| compound | system | functional | remark | quadrupole coupling C_Q of ⁷¹Ga [MHz] |
|---|---|---|---|---|
| a-InGaZnO₄ (cooling rate 3 K/ps) | Ga atom (bonded to 4 O; 2.71 Å from the defect) at an O vacancy (charge +2; the missing O was bonded to 3 Ga; nearest metals Ga at 1.7 Å, Ga at 2.1 Å, Ga at 2.7 Å, Ga at 2.7 Å and In at 3.3 Å) | HSE06 on r2SCAN geometries | such values missed their lab check; a learned potential made the glass; includes a lasting rearrangement of the glass | 20.8 |